Computed values

RPBE predicts that Cu diffusion along the coincidence interface of Ru(0001) with Ti(0001) (16:13 interface supercell, azimuthal rotation 13.9°, misfit strain of 2.2% and 2.2% taken up by Ti) (remark: the same calculation in r2SCAN missed its lab check; an idealized interface; metastable, as the host can rebuild around the defect) has a migration barrier of the Cu interstitial or interstitialcy (along [2-1-10]) of 1.46 eV and a migration barrier of the Cu interstitial or interstitialcy (along [01-10]) of 1.46 eV.
LAK on r2SCAN geometries predicts that an O atom (bonded to 3 Ga; 3.74 Å from the defect) at interstitial H (charge +1; as a hydroxyl; nearest metals Ga at 2.3 Å, Ga at 2.4 Å, Ga at 2.6 Å, Zn at 2.6 Å and Zn at 3.0 Å) in a-Ga-Zn-O (cation ratio Ga:Zn = 2:1) (remark: such values missed their lab check; a learned potential made the glass) has a quadrupole coupling C_Q of ¹⁷O of 5.65 MHz.
PBEsol ΔSCF on HSE06 geometries predicts that a Hf atom (bonded to 4 O at 1.95 to 2.24 Å and 1 Hf at 3.16 Å; 1.7 Å from the defect's centre; 1.0 Å into the monoclinic HfO2 from the interface) at an O vacancy (charge -1; spin moment 1 μB; 0.8 Å into the monoclinic HfO2 from the interface) in a stack of m-HfO2(001)/a-SiO2 heterostructure (remark: atoms' shifts narrowly missed their lab check; one small model of the interface; the frozen core made Hf's shifts 21% too large in test molecules) has an initial-state part of the Hf 4f shift (relative to the same atom without the defect) of -0.44 eV.
binary-encounter-Bethe (BEB) theory on G0W0 levels//ωB97X-D3(BJ) predicts that gaseous AsH2(OEt) (name: ethoxyarsine) (remark: not checked against measurements) has an electron energy at the peak of the ionization cross section of 72 eV.
optB88-vdW//rev-vdW-DF2 gives RuCl2(CO)3* dissociation to RuCl(CO)3* + Cl* on NH/Ru(0001) with 7.9 NH species/nm² (simulation cell of 1.02 nm² in the surface plane) (remark: the same calculation in rev-vdW-DF2 missed its lab check on clean surfaces' barriers; the layer rearranges into a higher form than its reference, and a lower one may exist; the barrier may be too high, as the path starts above the reactants' lowest state) an activation barrier from the adsorbed reactant of 0.66 eV.
r2SCAN meta-GGA gives an O atom (of a hydroxyl; neighbours Zn at 1.96 Å (which has 5 O), Zn at 2.02 Å (4 O), Zn at 2.03 Å (4 O); H at 0.968 Å; 0.97 Å from the defect) at interstitial H (charge +1; as a hydroxyl; nearest metals Zn at 2.5 Å, Zn at 2.6 Å, Zn at 2.6 Å, Zn at 2.7 Å and Zn at 2.9 Å) in a-In-Zn-O (cation ratio In:Zn = 1:2) (remark: not checked against measurements; a learned potential made the glass; without the cell's charged background, about 0.2 eV higher per unit of positive charge; with the core hole its sign may differ) an initial-state O 1s binding-energy shift (relative to its element's mean in the defect-free film) of 0.99 eV and an initial-state O 1s binding-energy shift (relative to the same atom without the defect) of 1.19 eV.
r2SCAN meta-GGA gives an O vacancy with added F near the interface of SiO2 on the polar faces of 4H-SiC (5.0 Å deep in amorphous SiO2 measured from interface 1, SiO2 on the (0001) Si face of 4H-SiC) (remark: one site in one model; the same calculation in HSE06 missed its lab check) a transition level above valence band of 4H-SiC (+1/0) of 1.87 eV.
HSE06 hybrid DFT predicts that Sc incorporated on the Hf sublattice (ScHf) in baddeleyite-type hafnium(IV) oxide (charge +1, spin 1, about C1 symmetry, nucleus: O with 3 Hf at 2.04 to 2.14 Å, 2.71 Å from the atom with the most spin) (remark: a lower, rearranged state exists) has a net p spin on the atom (in its PAW sphere) of 0.034 electrons.
r2SCAN+rVV10 predicts that a 5-atom Ni cluster on α-cristobalite SiO2(101) with 2.4 OSiMe3 and 2.4 OH per nm² (remark: this method missed its lab check; reactions weren't searched for, so a lower one may exist) has an energy of a form that breaks surface bonds, relative to the lowest intact form of -1.02 eV.
harmonic transition-state theory on rev-vdW-DF2 predicts that the reaction Mo((CH3)3CN)2Cl2* → Mo(CH3C(CH2)(CH3)N)((CH3)3CN)Cl2* + H* on Mo(110) precovered with 3.4 C2H5 per nm² (simulation cell of 1.75 nm² in the surface plane) (remark: this method missed its lab check on clean surfaces' barriers; it may split as it lands; may be too fast, as any rise to the separated fragments isn't counted) has a log10 of the forward rate constant in s⁻¹ (200 °C) of 6.7, a log10 of the forward rate constant in s⁻¹ (300 °C) of 7.7 and a log10 of the forward rate constant in s⁻¹ (400 °C) of 8.4.
DD-PBE0 on HSE06 geometries gives Ge on Al's site next to Zr on Al's site in wurtzite AlN (P63mc) (charge -1, spin 1/2, about Cs symmetry, nucleus: Zr with 4 N at 2.01 to 2.28 Å and 1 Ge at 2.60 Å, part of the defect and with the most spin) a net spin on the atom (in its Voronoi cell) of 0.475 electrons.
r2SCAN on HSE06 geometries predicts that the Cd–Mn complex (CdGa–MnGa) in wurtzite gallium mononitride (P6_3mc, hexagonal) (charge -1, spin 2, about Cs symmetry, nucleus: Ga with 4 N at 1.94 to 1.95 Å, 3.2 Å from the atom with the most spin, mean of 2 alike) (remark: the isotropic part lacks core polarization; in a test radical the isotropic part was over 25% off the all-electron value) has an isotropic ⁶⁹Ga hyperfine coupling a of 15.9 MHz and an axial ⁶⁹Ga hyperfine coupling b (A∥ = a + 2b) of 0.80 MHz.